{"compound": "HfPtGe", "space_group": "Pnma", "method": "r2SCAN", "density of states at the Fermi energy [per eV per atom]": 0.050}
{"compound": "Sc5AgGa2", "space_group": "I4/mcm", "method": "r2SCAN", "density of states at the Fermi energy [per eV per atom]": 0.90}
{"compound": "Sc2TaRh3", "space_group": "Cmmm", "method": "r2SCAN", "density of states at the Fermi energy [per eV per atom]": 0.74}
{"compound": "Ca3SbP", "space_group": "Pmma", "method": "r2SCAN+rVV10", "density of states at the Fermi energy [per eV per atom]": 0.022}